When Al4C9Lu8 (P2/m) is calculated with r2SCAN, the formation energy per atom is -0.5 eV per atom. We ran r2SCAN on La2CuAlO6 (R-3) and found that its B0 is 183 GPa. We ran r2SCAN on O4ReSr (Cmcm) and found that its average volume per atom is 14 A^3/atom. We ran r2SCAN on the (10-10) surface of Ni6Ge2B (P-62m) (no spin) and found that its workfunction is 4.9 eV. We ran r2SCAN on In2SiO5 (P-1) and found that its B0 is 133 GPa. We ran r2SCAN on ordered In0.5Al0.5P (I-42d) and found that its crystallographic density Dx is 3.70 g/cm^3, its energy relative to competing phases is 0 meV atom⁻¹ and its cohesion energy is 3.76 eV per atom. We ran r2SCAN on Hg4Ti5 (I4/mmm) and found that its crystallographic density Dx is 10.33 g/cm^3, its cohesion energy is 2.89 eV per atom and its DOS at the Fermi level is 0.83 per eV per atom. We ran r2SCAN on Be2GdGe2 (I4/mmm) and found that its formation energy per atom is -0.3 eV per atom. When the (111) surface of strontium dialuminate (SrAl4O7) (C2/c) is calculated with r2SCAN, the E_surf is 1.3 J m-2. We ran r2SCAN on Co5Ga4Ge (P212121) and found that its formation energy per atom is -0.1 eV per atom. We ran r2SCAN on dibarium titanate (Ba2TiO4) (P21/c) and found that its mean specific surface energy of the Wulff polyhedron is 0.70 J m-2, its percentage of total facet area from the dominant form in the equilibrium morphology is 20 %, its Wulff shape flatness is 1.02, its elongation of the equilibrium crystal shape is 1.05, its Wulff crystal sphericity is 0.95 and its 5 nm particle formation energy is -3.188 eV per atom. When olivine-type GeMg2Se4 is calculated with r2SCAN, the net magnetization is 0.0 Bohr magnetons per atom.